First-principles data

1. cubic In4SnS4 [Pa-3]: r2SCAN+rVV10 shifted to the HSE06 gap static index of refraction (electronic only) 2.74, ε∞ 7.52, refractive index n (λ = 589 nm) 3.11, absorption threshold for vertical transitions at α = 1 μm⁻¹ 2.21 eV, calculated E_onset − Eg 0.02 eV, absorption threshold for vertical transitions at α = 10 μm⁻¹ 2.96 eV
2. rhombohedral Ba3Gd4O9 [R3]: r2SCAN shifted to the HSE06 gap static index of refraction (electronic only) 1.96, ε∞ 3.84, refractive index n (λ = 589 nm) 2.00, birefringence Δn at long wavelengths 0.013, double refraction for 589 nm light 0.016, Abbe number 35
3. MgCd4Te5 [R3m]: r2SCAN shifted to the HSE06 gap with spin–orbit coupling static index of refraction (electronic only) 2.59, ε∞ 6.73, refractive index n (λ = 589 nm) 2.87, birefringence Δn at long wavelengths 0.009, double refraction for 589 nm light 0.038, absorption threshold for vertical transitions at α = 1 μm⁻¹ 1.64 eV
4. hexagonal CsLaO2 [P63/mmc]: r2SCAN shifted to the HSE06 gap static index of refraction (electronic only) 1.92, ε∞ 3.70, refractive index n (λ = 589 nm) 1.96, birefringence Δn at long wavelengths 0.057, double refraction for 589 nm light 0.059, Abbe number 33
5. trigonal RbNaTeF6 [P312]: r2SCAN shifted to the HSE06 gap static index of refraction (electronic only) 1.51, ε∞ 2.28, refractive index n (λ = 589 nm) 1.54, birefringence Δn at long wavelengths 0.010, double refraction for 589 nm light 0.009, Abbe number 29
6. monoclinic Cs2SiTeSeS [C2/m]: r2SCAN+rVV10 shifted to the HSE06 gap static index of refraction (electronic only) 2.04, ε∞ 4.16, refractive index n (λ = 589 nm) 2.13, birefringence Δn at long wavelengths 0.203, double refraction for 589 nm light 0.270, Abbe number 15
7. SrHgRuO5 [P63/m]: r2SCAN shifted to the HSE06 gap static index of refraction (electronic only) 2.24, ε∞ 5.02, refractive index n (λ = 589 nm) 2.39, birefringence Δn at long wavelengths 0.069, double refraction for 589 nm light 0.142, absorption threshold for vertical transitions at α = 1 μm⁻¹ 2.51 eV
8. monoclinic Rb5AtCl4 [C2/m]: r2SCAN+rVV10 shifted to the HSE06 gap static index of refraction (electronic only) 1.62, ε∞ 2.61, refractive index n (λ = 589 nm) 1.64, birefringence Δn at long wavelengths 0.005, double refraction for 589 nm light 0.006, Abbe number 35